DFT-HSE06 run on AsTe3 in P-1, no. 2 finished: computed band gap = 0.42 eV
DD-r2SCANH with spin-orbit coupling run on AlCd2O6Ta in R3, no. 146 finished: computed band gap = 5.46 eV
DFT-HSE06 run on calcium oxide in I4/m, no. 87 finished: computed band gap = 4.27 eV; vs lab value: CaO (rocksalt, Fm-3m): band gap 6.9 eV
DD-r2SCANH with spin-orbit coupling run on Ta2Fe3GaAs in R3m finished: computed band gap = 0.94 eV
DFT-HSE06 run on Rb2PbBr4 in Pbca finished: computed band gap = 3.39 eV
DFT-HSE06 run on Al3LiMgP4 in Pmn2_1, no. 31 finished: computed band gap = 2.58 eV
G0W0 with spin-orbit coupling run on ordered BeGe0.25Si0.75N2 in P1, no. 1 finished: computed band gap = 7.19 eV
DFT-r2SCAN run on BiGaN2Zr3 in P2_1/m, no. 11 finished: computed band gap = 0.00 eV